| formula | symmetry | functional | result |
|---|---|---|---|
| TiTa6W | R3m, no. 160 | r²SCAN+rVV10 | cell volume per atom 17 Å³ per atom |
| vacancy-ordered double perovskite Rb2PdBr6 | - | r²SCAN+rVV10 | total magnetic moment per atom 0.0 μ_B/atom |
| CdGeO3 ilmenite | R-3 | DFT-r2SCAN | static k value 12 |
| BeGe2F6 | C2, no. 5 | r²SCAN+rVV10 | lowest optic-mode frequency ω_opt,min 62 cm^-1; ω_max(Γ) with LO–TO splitting 889 cm^-1; combined spectral width of the hyperbolic regions 493 cm^-1 |